Calculated properties

Calculations on the surface dissociation step CH3N* + * → CH3* + N* on Al/Ni-terminated NiAl(110) with rev-vdW-DF2 (remark: not checked against measurements) yield a reaction energy for separately adsorbed reactants and products of 0.66 eV.
Calculations on the reaction O-[C3H9Si]* + Hf(NMe2)4 → O-Hf(NMe2)3* + [C3H9Si]NMe2 (Hf(NMe2)4 = tetrakis(dimethylamido)hafnium) at a full inhibitor layer of hexamethyldisilazane (bound by SiMe3(NHSiMe3) + H* → SiC3H9* + SiC3H11N; 2.5 per nm²), less one molecule per cell, on amorphous HfO2 with 6.7 OH/nm² (supercell area of 1.19 nm²) with rev-vdW-DF2//r2SCAN+rVV10 (remark: not checked against measurements; one patch of a glass that a learned potential made; other bonds change too) yield a ΔE_rxn (separated reactants → adsorbed products) of -1.48 eV and an energy of the separated products relative to the separated reactants of -0.53 eV.
Calculations on *CH2CHCH2 + *O → *CH2CHCH + *OH on Ru(0001) with r2SCAN+rVV10//rev-vdW-DF2 (remark: not checked against measurements) yield a reaction energy for separately adsorbed reactants and products of 0.41 eV.
With rev-vdW-DF2//r2SCAN+rVV10, we obtain for the reaction MoOCl4 → MoOCl3* + Cl* at a full inhibitor layer of acetic acid (bound by AcOH → C2H3O* + O* + ½ H2; 3.9 per nm²), less one molecule per cell, on bare molybdenum(110) (supercell area of 1.54 nm²) (remark: not checked against measurements) a ΔE_rxn (separated reactants → adsorbed products) of -3.44 eV.
Calculations on the reaction SiH3Cl* → SiH3* + Cl* on Cu(111) with rev-vdW-DF2 (remark: not checked against measurements) yield a reaction energy for separately adsorbed reactants and products of -0.50 eV.
With rev-vdW-DF2//r2SCAN+rVV10, we obtain for the etch step (*Si)2(*SiF)GeF + H(g) → (*Si)2GeHF + *SiF• (H• breaking the Ge-Si dimer bond, from the Ge side) on Si0.5Ge0.5(100)-(2×1) surface, each dimer atom capped by one F (1.22 nm² cell, Ge site starting with one 1.74 Å bond to F and 2.40, 2.41 and 2.46 Å bonds to Si) (remark: not checked against measurements; one random arrangement of the alloy) a ΔE from the separated reactants to the product of -1.48 eV.
Calculations on the reaction Al-O + NH3 → Al-NH2 + H-O of one molecule with one Al-O bond in amorphous-phase Al2O3 (for one 1.88 Å Al–O bond chosen for its low-energy transition state, attacked Al coordinated by 5 O, leaving O by 3 Al, Al–O–Al angles 94° and 131° to that bond) with rev-vdW-DF2 on r2SCAN+rVV10 geometries (remark: the same calculation in r2SCAN+rVV10 missed its lab check on reaction energies; a learned potential made the glass; other bonds change too; the search is unsure in glasses with a metal; the attacked bond doesn't fully break) yield a reaction energy relative to the gas-phase molecule and the pristine glass (negative = exothermic) of 0.38 eV.
With rev-vdW-DF2, we obtain for the reaction Al(CH3CH(CH2)CH3)(Cp)* → Al(CH3CH(CH2)CH3)* + (Cp)* on Al-terminated γ-TiAl(110) (remark: this method puts whole depositions too far uphill) a reaction energy for separately adsorbed reactants and products of -0.24 eV.